Calculated properties

Crystal & Symmetry & Theory & Vibrational free energy F_vib at T = 50 K [meV per atom] & Vibrational free energy F_vib at T = 100 K [meV per atom] & Vibrational free energy F_vib at T = 200 K [meV per atom] & Vibrational free energy F_vib at T = 298 K [meV per atom] & Vibrational free energy F_vib at T = 600 K [meV per atom] & Vibrational free energy F_vib at T = 1000 K [meV per atom] \\
\hline
caesium pentafluorotellurate(IV) & Pnma & DFT (r2SCAN) & 41 & 35 & 14 & -17 & -152 & -388 \\
AlF6LiMg & P321 & DFT (r2SCAN) & 66 & 65 & 58 & 44 & -36 & -199 \\